1. HfTa2C3 (P-3m1): rev-vdW-DF2 density of states within about 0.2 eV of the Fermi energy 0.267 states/eV per atom
2. cubic strontium cobaltite, -1% biaxial strain in the (001) plane: DFT-PBEsol density of states within about 0.2 eV of the Fermi energy 0.661 states/eV per atom, spin polarisation of the electronic states near the Fermi level -75.32 %, largest local spin magnetic moment μ_spin 1.828 μB, total energy per atom referenced to zero strain 1.358 meV per atom, ⟨σ∥⟩ (tension positive) -2.104 GPa [observed: unstrained SrCoO3 (cubic perovskite, Pm-3m): ordered moment = 2.1 μB (polycrystal, for Co, electrochemical synthesis)]
3. VW₃ (Cmmm), -0.5% biaxial strain in the (001) plane: DFT-PBEsol density of states within about 0.2 eV of the Fermi energy 0.468 states/eV per atom, total energy per atom referenced to zero strain 1.068 meV per atom, ⟨σ∥⟩ (tension positive) -2.485 GPa
4. 3R-NbS2 (R3m): r2SCAN+rVV10 density of states within about 0.2 eV of the Fermi energy 0.840 states/eV per atom, ⟨vF⟩ 2.473 10⁵ m/s
5. NbS₄Ti (P3m1): DFT-PBEsol density of states within about 0.2 eV of the Fermi energy 0.408 states/eV per atom
6. HfPdSe₄ (P2/m), +3% biaxial strain in the (100) plane: LDA (VWN) (remark: doubtful) density of states within about 0.2 eV of the Fermi energy 0.277 states/eV per atom
7. Au₂HfLi (Fm3̄m), at 2 GPa: RPBE density of states within about 0.2 eV of the Fermi energy 0.593 states/eV per atom, ⟨vF⟩ 6.127 10⁵ m/s
8. CoPt₂RuSi₄ (Pm), at 3 GPa: DFT-r2SCAN density of states within about 0.2 eV of the Fermi energy 0.179 states/eV per atom, spin polarisation of the electronic states near the Fermi level 21.97 %, largest local spin magnetic moment μ_spin 0.254 μB
9. VPtS4 (P-3m1), on the lattice of SnPtS4: rev-vdW-DF2 density of states within about 0.2 eV of the Fermi energy 0.579 states/eV per atom, spin polarisation of the electronic states near the Fermi level 79.13 %, largest local spin magnetic moment μ_spin 1.270 μB
10. YNbCoAu (Amm2), +0.75% uniaxial strain along [001]: DFT-PBEsol density of states within about 0.2 eV of the Fermi energy 0.517 states/eV per atom, ⟨vF⟩ 3.460 10⁵ m/s, total energy per atom referenced to zero strain 0.105 meV per atom, uniaxial tensile stress (negative in compression) 0.323 GPa
11. L12 GaPt₃, +1.5% uniaxial strain along [111]: DFT-PBEsol density of states within about 0.2 eV of the Fermi energy 0.634 states/eV per atom, ⟨vF⟩ 3.512 10⁵ m/s, total energy per atom referenced to zero strain 2.960 meV per atom, uniaxial tensile stress (negative in compression) 4.274 GPa
12. In₃Na (Pm3̄m): DFT (LDA) (remark: doubtful: the k-mesh, or the interpolation on it, may be too coarse) density of states within about 0.2 eV of the Fermi energy 0.494 states/eV per atom
13. CoFe₂Ni₄Pd (C2/m), +1.5% uniaxial strain along [010]: DFT-PBE density of states within about 0.2 eV of the Fermi energy 0.766 states/eV per atom, spin polarisation of the electronic states near the Fermi level -59.99 %, largest local spin magnetic moment μ_spin 2.910 μB, total energy per atom referenced to zero strain 1.183 meV per atom, uniaxial tensile stress (negative in compression) 2.271 GPa
14. IrNiSi₂ (Pmn2₁): DFT-PBE density of states within about 0.2 eV of the Fermi energy 0.181 states/eV per atom
15. GeSi₃TiZr (C2), -3% biaxial strain in the (001) plane: DFT-r2SCAN density of states within about 0.2 eV of the Fermi energy 0.336 states/eV per atom
16. ReSTe (R3m): revTPSS density of states within about 0.2 eV of the Fermi energy 0.591 states/eV per atom, ⟨vF⟩ 4.228 10⁵ m/s
17. TiW (Cmmm), +1.2% shear strain between [010] and [100]: DFT-r2SCAN density of states within about 0.2 eV of the Fermi energy 1.279 states/eV per atom, ⟨vF⟩ 4.248 10⁵ m/s
18. MoPtSi₄Ti₂ (Pm), +3% biaxial strain in the (001) plane, other dimensions held: DFT-r2SCAN density of states within about 0.2 eV of the Fermi energy 0.626 states/eV per atom, ⟨σ∥⟩ (tension positive) 10.03 GPa
19. C₂N₃Ti₅ (R3̄m), +2% biaxial strain in the (0001) plane: DFT-PBEsol density of states within about 0.2 eV of the Fermi energy 0.302 states/eV per atom, total energy per atom referenced to zero strain 13.96 meV per atom, ⟨σ∥⟩ (tension positive) 11.54 GPa
20. CoCu₂Ni (Pmmm): DFT (LDA) density of states within about 0.2 eV of the Fermi energy 1.256 states/eV per atom, ⟨vF⟩ 2.371 10⁵ m/s, spin polarisation of the electronic states near the Fermi level -65.76 %, largest local spin magnetic moment μ_spin 1.532 μB
21. L12 Pt₃Sn (Pm3̄m): DFT-r2SCAN density of states within about 0.2 eV of the Fermi energy 0.269 states/eV per atom, ⟨vF⟩ 3.274 10⁵ m/s
22. CuNiSn₂ (P3̄m1), on the lattice of AgNiSn2: r2SCAN+rVV10 density of states within about 0.2 eV of the Fermi energy 0.416 states/eV per atom, ⟨vF⟩ 8.275 10⁵ m/s
23. AgF₆Sn (P1̄), +3% biaxial strain in the (001) plane, other dimensions held: DFT (LDA) density of states within about 0.2 eV of the Fermi energy 0.613 states/eV per atom, total energy per atom referenced to zero strain 1.464 meV per atom, ⟨σ∥⟩ (tension positive) 1.336 GPa
24. C₄NbTa₂Ti (Cm): DFT-PBE density of states within about 0.2 eV of the Fermi energy 0.315 states/eV per atom